Computed values

180° domain wall on the (100) plane of Pca2_1 HfO2, no reversal of the tetragonal pattern, polar layers displaced by half a cell, a strained 0% and b strained -3% in the plane normal to the polar axis / LDA on r2SCAN+rVV10 geometries (remark: not checked against measurements) / σ_DW: 613.8 mJ/m² / areal energy barrier for the whole domain wall to move by one step, oxygen not leaving its cation tetrahedron: 14.9 mJ/m²
180° domain wall on the (100) plane of Pca2_1 ZrO2, with the tetragonal pattern reversed and the polar layers in register, at +1% biaxial strain across the polar axis / r2SCAN+rVV10 (remark: not checked against measurements) / σ_DW: 273.3 mJ/m² / domain-wall migration barrier for a one-step move of the whole wall, oxygen crossing the cation plane: 19.4 mJ/m² / field that removes the barrier for the whole wall to move at 0 K (with oxygen crossing the cation plane): 2.1 MV/cm / change in polarisation across the wall, with O crossing the cation plane: 135.7 μC cm⁻² / excess thickness due to the domain wall: -8 pm